Formula	Case	Method	Remark	Result
Mg_Al in NiAl(100) (Al termination, depth 5.7 Å)	-	rev-vdW-DF2	-	height of the magnesium atom over the uppermost atoms of the pristine surface -5.71 Å; off-center displacement of Mg 0.02 Å; shortest d(Mg–Ni) 2.55 Å; shortest d(Mg–Al) 2.87 Å; Bader net atomic charge Q(Mg) 1.50 e; maximum atomic displacement d$_{max}$ in the host 0.09 Å
SiH$_3$OCH(CH$_3$)$_2$* fragmentation step giving CH$_3$CH(CH$_3$)O* + SiH$_3$* on a Ti$_5$Si$_3$(0001) slab with an Si/Ti mixed termination	-	rev-vdW-DF2	this method missed its lab check; the program warned about an electronic state; the barrier may be too low, as DFT didn't follow the whole path; it probably has a faster way to split	forward barrier E$_a$,fwd, referenced to the adsorbed reactant 0.29 eV; energy of the activated complex relative to the reactant in the gas phase -2.68 eV
gas-phase conversion of W(CH$_3$O)Br$_4$ to W(CH$_3$O)$_2$Br$_3$ via protonolysis by CH$_3$OH with release of HBr	-	PW6B95-D3(BJ)//ωB97X-D3(BJ)	the same calculation in ωB97M-V missed its lab check on transition metals' reaction enthalpies; strong spin-orbit coupling is left out	enthalpy of reaction at 298 K -24.5 kJ/mol
α-cristobalite SiO$_2$(101) surface with 4.9 single silanol groups/nm²	reaction O-Ta(NMe2)2(OH)2* + H2O → O-Ta(NMe2)(OH)3* + HNMe2 (co-reactant's ligand exchange; following O-H* + Ta(NMe2)5 → O-Ta(NMe2)4* + HNMe2 and then O-Ta(NMe2)4* + H2O → O-Ta(NMe2)3(OH)* + HNMe2 and then O-Ta(NMe2)3(OH)* + H2O → O-Ta(NMe2)2(OH)2* + HNMe2; the grafted Ta is bonded to one O and one OH of the surface), 1.63 nm² cell	rev-vdW-DF2//r2SCAN+rVV10	r2SCAN+rVV10 missed its lab check on barriers	E$_a$ (from the adsorbed state) 0.38 eV; barrier height measured from the separated reactants -0.36 eV; E$_a$,rev (from adsorbed products) 1.00 eV; overall E$_a$ (max. rise from any state to a later state, incl. desorption) 1.28 eV